NbSbI (P-6m2, #187)
functional: rev-vdW-DF2
DOS within ~0.4 eV of EF: 0.672 states/eV per atom